First-principles data

Within PET-OMat-S (machine-learned potential), WMn2AlB4 in No. 47 is found to have a volume of 9.3 Å³/atom.